Simulation summary

Within r²SCAN, Zr2CuAs4 (space group P-4m2) is found to have an atomic volume of 18.5 A^3/atom. Within DFT-LDA, Hg3Zn2Te5 (space group I-4m2) (uniaxial [001] strain of +1.2%) is found to have an atomic volume of 31.3 A^3/atom.